DFT results

| formula | space group | system | functional | remark | result |
|---|---|---|---|---|---|
| amorphous In-Ga-Zn-O (In:Ga:Zn = 3:1:1) | - | Zn atom (bonded to 3 O; to 4 O without the defect; 3.50 Å from the defect) at an O vacancy holding one H (charge -1; as H on metal; the missing O was bonded to 2 In and 1 Zn; nearest metals Ga at 1.1 Å, Zn at 1.8 Å, Zn at 2.0 Å, In at 3.3 Å and Zn at 3.4 Å) | DFT-r2SCAN | not checked against measurements; a learned potential made the glass; it may ionize in a larger cell; metals trap two of the electrons, and in HSE06 such forms are almost never as stable as charge +1; without the cell's charged background, about 0.2 eV higher per unit of positive charge; with the core hole its sign may differ | Zn 1s binding energy shift in the initial-state approximation, relative to the Zn mean in the pristine film 0.13 eV; change in the atom's initial-state Zn 1s binding energy on introducing the defect 0.23 eV |
| gas-phase formation of In(SiHCl₂)(CH₃)₂ and CH₄ from In(CH₃)₃ and SiH₂Cl₂ by silylation | - | - | PBE0-D3(BJ)//ωB97X-D3(BJ) | not checked against measurements | 298 K reaction enthalpy -60.6 kJ mol⁻¹ |
| gas-phase reaction W(O)H₂⁻ → WH₂⁻ + O | - | - | ωB97M-V//ωB97X-D3(BJ) | not checked against measurements; a ground state's spin is unsure | energy change on dissociation at 0 K 8.12 eV |
| zinc-blende SiGe | F-43m | interstitial F, an ordered alloy, in its lowest form at each charge | DFT-HSE06 | the same atoms are lower as another defect; not checked against measurements | ΔEf (q = +1, EF = E_VBM) at a hydrostatic volume change ΔV/V0 = -1.5% 132 meV; ΔEf (q = +1, EF = E_VBM) at a hydrostatic volume change ΔV/V0 = +1.5% -127 meV; strain-induced change in formation energy of the defect in charge state +1 with the Fermi level at the valence band maximum, most favourable orientation, (001) biaxial strain of -2% 315 meV; strain-induced change in formation energy of the defect in charge state +1 with the Fermi level at the valence band maximum, most favourable orientation, (001) biaxial strain of +2% -51 meV; formation energy at -1% strain under [110] uniaxial stress relative to the unstrained crystal, charge state +1, energetically most favourable orientation, Fermi level at the valence band maximum 80 meV; formation energy at +1% strain under [110] uniaxial stress relative to the unstrained crystal, charge state +1, energetically most favourable orientation, Fermi level at the valence band maximum -57 meV |
| cleavage of the GeH(NH₂)–H bond in gas-phase GeH₂(NH₂) | - | - | r2SCAN-D4//ωB97X-D3(BJ) | not checked against measurements | bond dissociation energy at 0 K 1.83 eV |
| gaseous IrCp(PMe3)⁺ | - | doublet, cation of: (cyclopentadienyl)(trimethylphosphine)iridium | ωB97X-D3(BJ) | - | shortest centre–ligand Ir–C bond distance 2.105 Å; longest Ir(center)–C(ligand) distance 2.256 Å; Ir–P separation 2.289 Å; Cp(centroid)–Ir–P angle 135 deg |
| TiN(111) slab capped by a complete O plane in place of the next N plane, with one O–H bond per three capping O atoms | - | C atom (in C7H18NSi, which has no bond to the surface; bonded to 3 H and Si; C-Si 1.85 Å; one of 2 alike) of reacted trimethyl(pyrrolidino)silane (turned into C7H18NSi (with H from the slab, with no bond to the surface)), surface concentration Γ = 1.08 nm⁻² | PBEsol ΔSCF on r2SCAN+rVV10 geometries | not checked against measurements; an idealized termination; other products may be lower; the hole is probably overscreened in this small cell; a charge-transfer final state, so the main line may lie higher | core-level C 1s binding-energy shift (relative to C bonded to 3 H and Si in gaseous SiMe3(NC4H8), after adding the adsorbate-free surface's work function) -0.29 eV |
| the gas-phase dissociation GeMe2F⁺ → GeMeF⁺ + CH3 | - | - | ωB97M-V//ωB97X-D3(BJ) | not checked against measurements | energy change on dissociation at 0 K 3.61 eV |
| dehydrated a-SiO₂ surface carrying free OH groups (1.4 per nm²) alongside strained, exposed Si atoms | - | B atom (in BCl2; bonded to 2 Cl, and to O of the surface) of reacted BCl3 (split into BCl2 (on O) and Cl (on Si)), surface concentration Γ = 0.69 nm⁻² | PBEsol ΔSCF on r2SCAN+rVV10 geometries | its lab check passed, but had no case like this; one small patch, and a learned potential made the glass; the surface is metastable, as it has a lower form; other products may be lower | B 1s core-electron binding energy (CEBE) from the adsorbate-free substrate's vacuum level on a scale anchored to one measured line 199.19 eV |
| Cu₂Al₃ | P-3m1, No. 164 | Cu(Al) center, Al sublattice, 2d sites | RPBE + dilute-defect thermodynamics | not checked against measurements; defects are too plentiful for the dilute model | E_f,eff (low T, stoichiometric composition) 0.23 eV |
| clean (110) surface of molybdenum | - | C atom (bonded to H, C and S, and to 2 Mo of the surface) of intact adsorbed thiophene, surface concentration Γ = 0.89 nm⁻² | r2SCAN ΔSCF on r2SCAN+rVV10 geometries | not checked against measurements; at best metastable, as a reacted form is lower | core-level C 1s binding-energy shift (relative to C bonded to H, C and S in gaseous thiophene, after adding the adsorbate-free surface's work function) -1.25 eV; initial-state part of the C 1s shift (relative to C bonded to H, C and S in gaseous thiophene, after adding the adsorbate-free surface's work function) 1.80 eV; final-state (screening) part of the C 1s shift (relative to C bonded to H, C and S in gaseous thiophene, after adding the adsorbate-free surface's work function) -3.05 eV |
| atomic H adsorbed on Rh(111) precovered with 10.2 H per nm² | - | 1.57 nm² cell | optB88-vdW//rev-vdW-DF2 | the same calculation in rev-vdW-DF2 missed its lab check on clean surfaces | H₂(g)-referenced formation energy -0.41 eV |